Calculations on YIrB in Pnma with r²SCAN yield a computed VBM–CBM gap of 0.00 eV.